DFT results

With PET-OMat-S (machine-learned potential), we obtain for Ta5Ti (P-6m2) (remark: doubtful: the cell and its end members may not have kept one structure) an enthalpy of mixing ΔH_mix with respect to pure P6/mmm titanium and P6/mmm tantalum of -2.140 meV per atom.